Calculated properties

Compound & Symmetry & Method & Result \\
\hline
Mg3TiCo2 & Fd-3m & DFT-r2SCAN & electric field gradient (EFG) Vzz at magnesium nuclei -1.74 ×10²¹ V/m²; asymmetry parameter η of the Mg EFG tensor 0.65; size of the Mg NMR quadrupolar coupling CQ 8.38 MHz; highest-frequency Mg NQR line 2.35 MHz; electric field gradient (EFG) Vzz at titanium nuclei -2.82 ×10²¹ V/m²; asymmetry parameter η of the Ti EFG tensor 0.00 \\
monoclinic CrCs₃O₄ & C2 & r2SCAN+U & electric field gradient (EFG) Vzz at chromium nuclei 8.99 ×10²¹ V/m²; asymmetry parameter η of the Cr EFG tensor 0.21; size of the Cr NMR quadrupolar coupling CQ 32.6 MHz; highest-frequency Cr NQR line 16.4 MHz \\
tetragonal Al₄InLa₂Zn₃ & P4̄m2 & DFT-r2SCAN & electric field gradient (EFG) Vzz at lanthanum nuclei 5.70 ×10²¹ V/m²; asymmetry parameter η of the La EFG tensor 0.32; size of the La NMR quadrupolar coupling CQ 28.4 MHz; highest-frequency La NQR line 6.02 MHz; electric field gradient (EFG) Vzz at indium nuclei -9.15 ×10²¹ V/m²; asymmetry parameter η of the In EFG tensor 0.00 \\
hexagonal Mg₃NiRu₂Sn₃ & P6̄2m & DFT-r2SCAN & electric field gradient (EFG) Vzz at tin nuclei 11.1 ×10²¹ V/m²; asymmetry parameter η of the Sn EFG tensor 0.02 \\